- TiNbN2 in P2/m, +1.6% biaxial strain in the (001) plane: r²SCAN density of states within about 0.4 eV of the Fermi level 0.438 states/eV per atom, energy relative to the unstrained cell 7.694 meV/atom, mean in-plane stress, positive in tension 7.684 GPa
- CoAl in R3̄m, no. 166, spin polarization neglected: LDA density of states within about 0.4 eV of the Fermi level 1.115 states/eV per atom